crystal  system  functional  remark  log10 of the equilibrium site occupancy (fraction of sites) by the intact molecule at 250 °C, neglecting reactions
a-HfO$_{2}$ with chemisorbed Mo(NMe2)3 (OH: 6.7 nm⁻², bound through O, formed from Mo(NMe2)4 + O-H* with HNMe2 released)  H2 adsorbed, at a gas pressure of 10 Pa, in a 1.19 nm² simulation cell  transition-state theory on rev-vdW-DF2//r²SCAN+rVV10  not checked against measurements; one patch of a glass that a learned potential made; the precursor's own reaction is doubtful  -8.3
amorphous SiO2 with 4.1 OH per nm²  tris(methylcyclopentadienyl)yttrium adsorbed on a full inhibitor layer of (dimethylamino)trimethylsilane (bound by SiMe3(NMe2) + H* → SiC3H9* + C2H7N; 2.8 per nm²), 1.45 nm² cell, gas at 10 Pa  transition-state theory on HSE06-D3(BJ)//r²SCAN+rVV10  not checked against measurements; one patch of a glass that a learned potential made; the slab has a lower form; with estimated vibrations  -7.4